Simulation summary

Formula	Symmetry	Method	net spin moment [μ_B/atom]
KTiF<sub>2</sub>BrCl	I4/mmm, tetragonal	r2SCAN+SOC	0.17
Zn<sub>2</sub>VO<sub>4</sub>	C2/m, monoclinic	hybrid DFT (HSE06)	0.14